First-principles data

W(NtBu)2(NMe2)2 adsorbed on 4H-SiC(0001), with one H on each top Si atom (0.64 intact molecules per nm²) was studied in r2SCAN+rVV10 (remark: not checked against measurements), where its adsorption energy, negative when adsorption is favourable equals -0.63 eV.